DFT results

Task: estimate the r²SCAN result for a Zn atom (bonded to 3 O; 3.54 Å from the defect) at an O vacancy (charge 0; the missing O was bonded to 2 In and 2 Zn; nearest metals Zn at 1.5 Å, In at 1.9 Å, In at 2.3 Å, Zn at 2.3 Å and Zn at 3.5 Å) in amorphous oxide with a metal composition of In:Ga:Zn = 3:1:1 (remark: such values missed their lab check; a learned potential made the glass; it may ionize in a larger cell).
Answer: ⁶⁷Zn C_Q 48.4 MHz and quadrupolar asymmetry parameter ηQ 0.38

Q: What does HSE06 on r²SCAN geometries give for a Zn atom (with a share of the trapped electrons; neighbours O at 1.94, 1.99 and 2.01 Å; nearest metal In at 2.61 Å; 2.53 Å from the defect) at an O vacancy holding one H (charge -1; as H on metal; the missing O was bonded to 1 Ga and 2 Zn; nearest metals Ga at 1.8 Å, Zn at 1.9 Å, Zn at 2.5 Å, Ga at 2.9 Å and Zn at 3.4 Å) in amorphous oxide with a metal composition of In:Ga:Zn = 1:3:6 (remark: such values missed their lab check; a learned potential made the glass; it may ionize in a larger cell; metals trap two of the electrons, and in HSE06 such forms are almost never as stable as charge +1)?
A: The ⁶⁷Zn C_Q is -18.9 MHz and the quadrupolar asymmetry parameter ηQ is 0.61.

Q: What does LAK on r²SCAN geometries give for a Zn atom (bonded to 4 O at 1.93 to 2.04 Å) in indium zinc oxide (amorphous, 1 In per 5 Zn) (quenched structure 5, no defects) (remark: such values missed their lab check; a learned potential made the glass)?
A: The ⁶⁷Zn C_Q is 29.1 MHz.

Task: estimate the LAK on r²SCAN geometries result for a Zn atom (neighbours O at 1.87, 1.98, 1.99 and 2.22 Å; nearest metal Zn at 2.72 Å; 3.55 Å from the defect) at interstitial H (charge +1; as a hydroxyl; nearest metals Zn at 2.4 Å, Zn at 2.5 Å, Zn at 2.6 Å, Zn at 3.2 Å and Zn at 3.2 Å) in gallium zinc oxide (amorphous, 1 Ga per 2 Zn) (remark: such values missed their lab check; a learned potential made the glass).
Answer: ⁶⁷Zn C_Q 28.5 MHz and quadrupolar asymmetry parameter ηQ 0.67

Task: estimate the r²SCAN result for a Zn atom (bonded to 4 O; 2.40 Å from the defect) at interstitial H (charge -1; as a hydroxyl; nearest metals Zn at 2.4 Å, Ga at 2.5 Å, Ga at 2.5 Å, Ga at 2.6 Å and Zn at 3.3 Å) in amorphous oxide with a metal composition of In:Ga:Zn = 2:1:3 (remark: such values missed their lab check; a learned potential made the glass; metals trap two of the electrons, and in HSE06 such forms are almost never as stable as charge +1; includes a lasting rearrangement of the glass).
Answer: ⁶⁷Zn C_Q 38.9 MHz and quadrupolar asymmetry parameter ηQ 0.62

Task: estimate the r²SCAN result for a Zn atom (bonded to 4 O; 2.97 Å from the defect) at an O vacancy holding one H (charge -1; as H on metal; the missing O was bonded to 2 In and 2 Zn; nearest metals Zn at 2.1 Å, In at 2.2 Å, In at 2.3 Å, Zn at 2.8 Å and Zn at 3.0 Å) in indium zinc oxide (amorphous, 1 In per 3 Zn) (remark: such values missed their lab check; a learned potential made the glass; it may ionize in a larger cell; metals trap two of the electrons, and in HSE06 such forms are almost never as stable as charge +1).
Answer: ⁶⁷Zn C_Q -19.6 MHz and quadrupolar asymmetry parameter ηQ 0.66

Q: What does HSE06 on r²SCAN geometries give for a Zn atom (bonded to 5 O; 3.56 Å from the defect) at interstitial H (charge -1; as a hydroxyl; nearest metals In at 2.5 Å, In at 2.6 Å, In at 2.8 Å, In at 2.9 Å and In at 3.3 Å) in indium zinc oxide (amorphous, 1 In per 2 Zn) (remark: such values missed their lab check; a learned potential made the glass; metals trap two of the electrons, and in HSE06 such forms are almost never as stable as charge +1; includes a lasting rearrangement of the glass)?
A: The ⁶⁷Zn C_Q is 11.9 MHz.

Q: What does HSE06 on r²SCAN geometries give for a Zn atom (bonded to 4 O; to 3 O without the defect; 3.70 Å from the defect) at an O vacancy holding one H (charge -1; as H on metal; the missing O was bonded to 2 Ga and 1 Zn; nearest metals Ga at 1.8 Å, Ga at 1.9 Å, Ga at 3.1 Å, Ga at 3.1 Å and Zn at 3.3 Å) in gallium zinc oxide (amorphous, 2 Ga per 1 Zn) (remark: such values missed their lab check; a learned potential made the glass; metals trap two of the electrons)?
A: The ⁶⁷Zn C_Q is 8.7 MHz.

Task: estimate the HSE06 on r²SCAN geometries result for a Zn atom (bonded to 4 O; 3.17 Å from the defect) at an O vacancy holding one H (charge -1; as H on metal; the missing O was bonded to 2 Ga and 1 Zn; nearest metals Ga at 1.4 Å, Ga at 1.6 Å, Zn at 1.7 Å, Zn at 3.2 Å and Zn at 3.3 Å) in amorphous Ga-Zn oxide (Ga:Zn = 1:5) (remark: such values missed their lab check; a learned potential made the glass; it may ionize in a larger cell; metals trap two of the electrons, and in HSE06 such forms are almost never as stable as charge +1).
Answer: ⁶⁷Zn C_Q 16.3 MHz

Task: estimate the LAK on r²SCAN geometries result for a Zn atom (bonded to 4 O at 1.92 to 2.03 Å) in gallium zinc oxide (amorphous, 1 Ga per 1 Zn) (quenched structure 6, no defects) (remark: such values missed their lab check; a learned potential made the glass).
Answer: ⁶⁷Zn C_Q 24.9 MHz

Q: What does r²SCAN give for a Zn atom (bonded to 5 O; 3.17 Å from the defect) at an O vacancy (charge +2; the missing O was bonded to 2 Ga and 1 Zn; nearest metals Zn at 2.6 Å, Ga at 2.9 Å, Ga at 3.0 Å, Zn at 3.1 Å and Zn at 3.2 Å) in amorphous oxide with a metal composition of In:Ga:Zn = 1:1:2 (remark: such values missed their lab check; a learned potential made the glass; includes a lasting rearrangement of the glass)?
A: The ⁶⁷Zn C_Q is -27.7 MHz and the quadrupolar asymmetry parameter ηQ is 0.89.

Q: What does HSE06 on r²SCAN geometries give for a Zn atom (bonded to 4 O; 3.29 Å from the defect) at an O vacancy holding one H (charge -1; as H on metal; the missing O was bonded to 3 In; nearest metals In at 1.8 Å, In at 2.1 Å, In at 2.7 Å, In at 3.5 Å and In at 3.6 Å) in amorphous In-Zn oxide (In:Zn = 2:1) (remark: such values missed their lab check; a learned potential made the glass; it may ionize in a larger cell; metals trap two of the electrons, and in HSE06 such forms are almost never as stable as charge +1)?
A: The ⁶⁷Zn C_Q is 22.0 MHz.

Q: What does HSE06 on r²SCAN geometries give for a Zn atom (bonded to 4 O; 2.63 Å from the defect) at interstitial H (charge +1; as a hydroxyl; nearest metals Zn at 2.2 Å, Zn at 2.4 Å, In at 2.6 Å, Zn at 2.6 Å and Ga at 2.9 Å) in amorphous oxide with a metal composition of In:Ga:Zn = 1:3:2 (remark: such values missed their lab check; a learned potential made the glass)?
A: The ⁶⁷Zn C_Q is 35.6 MHz.

Q: What does HSE06 on r²SCAN geometries give for a Zn atom (bonded to 4 O; 2.51 Å from the defect) at interstitial H (charge -1; as a hydroxyl; nearest metals Zn at 2.5 Å, Zn at 2.6 Å, In at 2.7 Å, In at 2.7 Å and In at 2.8 Å) in indium zinc oxide (amorphous, 5 In per 1 Zn) (remark: such values missed their lab check; a learned potential made the glass; it may ionize in a larger cell; metals trap two of the electrons, and in HSE06 such forms are almost never as stable as charge +1)?
A: The ⁶⁷Zn C_Q is -7.3 MHz.

Task: estimate the r²SCAN result for a Zn atom (bonded to 4 O; 3.38 Å from the defect) at two interstitial H from a split H2 (charge 0; as one H on metal and a hydroxyl; the metals nearest to either H are In at 1.7 Å, Zn at 2.4 Å, Zn at 2.4 Å, In at 2.8 Å and Zn at 3.4 Å) in low-density amorphous InGaZnO4 (4.75 g/cm³) (remark: such values missed their lab check; a learned potential made the glass; the structure isn't a minimum in HSE06).
Answer: ⁶⁷Zn C_Q 27.7 MHz and quadrupolar asymmetry parameter ηQ 0.65

Q: What does LAK on r²SCAN geometries give for a Zn atom (bonded to 4 O at 1.95 to 2.05 Å) (the highest in coupling of 3 such) in amorphous In-Ga-Zn oxide (In:Ga:Zn = 1:1:4) (defect-free, quenched sample 5) (remark: such values missed their lab check; a learned potential made the glass)?
A: The ⁶⁷Zn C_Q is 18.3 MHz.

Q: What does r²SCAN with semicore states give for a Zn atom (bonded to 4 O at 1.88 to 2.22 Å) in amorphous oxide with a metal composition of In:Ga:Zn = 3:2:1 (quenched structure 4, no defects) (remark: such values missed their lab check; a learned potential made the glass)?
A: The ⁶⁷Zn C_Q is -29.1 MHz.